Sc4Ir7Co [#12], +0.8% uniaxial strain along [001] | MACE-MPA-0 (machine-learned potential) | elastic strain energy 0.703 meV atom⁻¹ | uniaxial stress (+ tensile, − compressive) 1.718 GPa
GeSb2Se4, 2D slab, +1% uniaxial strain in its plane, at right angles to a shortest lattice vector | DFT (LDA) | elastic strain energy 0.618 meV atom⁻¹ | uniaxial membrane stress (negative in compression) 0.970 N/m
In3GaSe3S, 2D slab, -0.75% biaxial strain in its plane | DFT-r2SCAN | elastic strain energy 1.036 meV atom⁻¹ | mean in-plane stress (σxx + σyy)/2 (negative in compression) -0.626 N/m
ScGaAl2N4 [#156], -1.5% biaxial strain in the (0001) plane | DFT-PBEsol | elastic strain energy 6.081 meV atom⁻¹ | mean biaxial stress (tension positive) -5.592 GPa
cubic perovskite BaZrO3, +2.4% uniaxial strain along [111], other dimensions held | DFT-PBEsol | elastic strain energy 6.726 meV atom⁻¹ | uniaxial stress (+ tensile, − compressive) 6.312 GPa
hexagonal WO3 [P6/mmm], +1% uniaxial strain along [11-20], other dimensions held | MACE-MPA-0 (machine-learned potential) | elastic strain energy 1.602 meV atom⁻¹ | uniaxial stress (+ tensile, − compressive) 3.266 GPa
MgZnO2 [R3m], +2.4% uniaxial strain along [11-20] | DFT (LDA) | elastic strain energy 2.372 meV atom⁻¹ | uniaxial stress (+ tensile, − compressive) 2.672 GPa
CoFe2O4 [#227], +1% biaxial strain in the (001) plane | LAK (remark: doubtful) | elastic strain energy -180.4 meV atom⁻¹ | mean biaxial stress (tension positive) 2.068 GPa
ordered WSe1.5Te0.5, 2D slab, +2% biaxial strain in its plane | DFT-PBE | elastic strain energy 9.884 meV atom⁻¹ | mean in-plane stress (σxx + σyy)/2 (negative in compression) 2.425 N/m
LiScSTe [#25], -3% biaxial strain in the (001) plane | BLYP | elastic strain energy 16.21 meV atom⁻¹ | mean biaxial stress (tension positive) -3.750 GPa
ordered Mg0.2Zn0.8O [#156], -0.5% biaxial strain in the (0001) plane | rigid-ion Morse (force field) | elastic strain energy 0.328 meV atom⁻¹ | mean biaxial stress (tension positive) -0.910 GPa
ScGe2SbTe5 [#156], +1.2% biaxial strain in the (0001) plane | DFT (LDA) | elastic strain energy 2.347 meV atom⁻¹ | mean biaxial stress (tension positive) 1.075 GPa
NbWTe4, sheet, +3% biaxial strain in its plane | PET-OMat-S (machine-learned potential) | elastic strain energy 14.71 meV atom⁻¹ | mean in-plane stress (σxx + σyy)/2 (negative in compression) 2.044 N/m
AgCu2Au [#156], -2.4% biaxial strain in the (10-10) plane | DFT-PBEsol (remark: doubtful) | elastic strain energy 11.12 meV atom⁻¹ | mean biaxial stress (tension positive) -4.936 GPa
LiAsF6 [#148], -2% uniaxial strain along [11-20] | DFT (LDA) | elastic strain energy 0.770 meV atom⁻¹ | uniaxial stress (+ tensile, − compressive) -1.203 GPa
Ga2AlAsSb2 [Imm2], -3% biaxial strain in the (001) plane | DFT-r2SCAN | elastic strain energy 16.36 meV atom⁻¹ | mean biaxial stress (tension positive) -3.320 GPa